Simulation summary

Crystal; Symmetry; System; Theory; Remark; Electronic density of states near the Fermi level (within about 0.4 eV) [states/eV per atom]
T′-phase lanthanum cuprate; -; copper-site antimony, sublattice concentration 1/5; r2SCAN meta-GGA; doubtful: the average over energy may be far from the value at the Fermi level itself, and can even change the other way; 0.103
Y₂Ge₂Bi; P4/mbm; bismuth-site cadmium, sublattice concentration 1/6; r2SCAN+SOC; -; 0.450
Sc4RhPd2In; R-3m; -; HISS; -; 0.399
β′-Mg₉Si₅; -; magnesium-site zirconium (11-fold site), sublattice concentration 1/18; HSE06 hybrid DFT; -; 0.212
Hf₂Ta₂V₃C₇; R3m; -; v2-sregTM; -; 0.370
La₂AgCu₃; Fmmm; -; N12; -; 0.818
delta′-NbN; P63/mmc; Ti substituting for Nb, 1 in 18; GGA-PBEsol; -; 0.245
LaPt₃Sn; P4mm; -; r2SCAN+SOC; -; 0.403